First-principles data

Calculations on Sc₄SbS₂ (space group Cmcm, #63) with mBEEF yield a density of states within about 0.4 eV of the Fermi energy of 0.532 states/eV per atom.

With PET-OMat-S (machine-learned potential), we obtain for NbMnCoPt (space group Pmmm, #47) (remark: without LO-TO splitting) a maximum zone-center phonon frequency (no LO-TO splitting) of 247 cm^-1.

With GW (G0W0@HSE06), we obtain for Cu₂ZnSiS₂Se₂ (space group Fmm2, #42) (at 8 GPa) a calculated direct gap Eg,dir of 2.443 eV.

With GGA-PBEsol, we obtain for Rb₂MgCl₂Br₂ (space group I4/mmm, #139) an elastic stiffness coefficient c13 of 10.45 GPa, an elastic stiffness coefficient c33 of 36.46 GPa, an elastic stiffness coefficient c44 of 5.03 GPa, a Poisson's ratio (Voigt–Reuss–Hill average) of 0.300, a polycrystalline longitudinal sound velocity of 3.178 km s⁻¹ and a transverse wave speed cT in a polycrystalline solid of 1.699 km s⁻¹.

Calculations on HfZr₃Ti₃In (space group P3m1, #156) with SOGGA yield a formation energy per atom of 0.0 eV per atom.

Calculations on VMoB₃ (space group Cmcm, #63) with GGA-PBEsol yield a density of states within about 0.4 eV of the Fermi energy of 0.382 states/eV per atom and an E − E(C2/m ordering) of 41.12 meV atom⁻¹.

With MACE-MPA-0 (machine-learned potential), we obtain for SrSnO3 (space group Imma) (+2.4% uniaxial strain along [010]) an elastic strain energy of 4.549 meV atom⁻¹ and a uniaxial stress (tension positive) of 4.293 GPa.

With GGA-PBEsol, we obtain for Mo₄Rh₈Co₃Ru (space group Cm, #8) an atomic volume of 13 Å³/atom.